First-principles data

* tetragonal Ni2AuSn (P4/mmm): LDA (remark: doubtful: it includes the strain energy of another functional's geometry) energy relative to the Fm-3m order 31.76 meV/atom
* tetragonal BST 50/50 (P4/mmm), P4/mmm-type order, 67% pairs of dissimilar atoms: PBE energy relative to the Fm-3m order -2.928 meV/atom
* tetragonal Ca2TiSiO6 (P4/mmm), P4/mmm-type order, 67% pairs of dissimilar atoms: PBEsol energy relative to the Fm-3m order 29.69 meV/atom
* tetragonal CABB (P4/mmm), P4/mmm-type order, 67% pairs of dissimilar atoms: PBEsol+D3 (remark: doubtful: it includes the strain energy of another functional's geometry) energy relative to the Fm-3m order 38.02 meV/atom